First-principles data

Q: What does RPBE give for a 2-atom Mg cluster on bare CoSi2(111), ending in a Si-Co-Si trilayer (lowest-lying isomer found, unreacted with the support) (remark: the same calculation in r2SCAN+rVV10 missed its lab check)?
A: The binding energy per atom relative to isolated adatoms (positive = bound) is -0.19 eV, the single-atom removal energy, referenced to an isolated adatom on the surface is -0.38 eV, the excess energy per atom relative to the bulk metal is -0.80 eV and the average binding energy per atom of the supported cluster, free-atom reference (positive = bound) is 2.13 eV.

Q: What does r2SCAN-D4/SMD//B3LYP-D4 with no outer waters give for the aqueous conversion of [Fe(CN)2(H2O)4]⁺ (octahedral, doublet, ligand bound by 2 C) to [Fe(CN)(HCN)(OH)(H2O)3]⁺ (octahedral, sextet, ligand bound by 1 C and 1 N, protonated at C) (balanced by liquid water; ligand, in any protonation state: cyanide) (remark: not checked against measurements)?
A: The standard Gibbs free energy change at 25 °C is -5.0 kJ/mol.